Simulation summary

We ran HSE06-D3(BJ)//r2SCAN+rVV10 on the reaction GaCl3(g) → GaCl2* + Cl* (dissociative adsorption) at the two atoms of one dimer (bare Si and bare Si) on Cl/Si(001)-(2×1), Cl-covered everywhere but the reaction site (2.36 nm² surface cell) (remark: not checked against measurements) and found that its binding energy before reaction (negative if bound) is -1.22 eV and its reaction energy from separated reactants to product is -2.57 eV.